DFT results

When Cl2HZr in No. 63 is calculated with r2SCAN+rVV10, the volume per atom is 22.8 Å3/atom.